Formula; Symmetry; Theory; Remark; Harmonic mean of the directional hole effective masses [m₀]
Sr2TiSnO6; P4/m; rev-vdW-DF2; -; 1.135
GeSi3O8; C2; GLLB-SC; -; 2.894
Y3Sc2GaN6; P3m1; DFT-r2SCAN; -; 0.546
Pb3SnTi2O9; Cmmm; DFT-PBEsol; doubtful; 0.482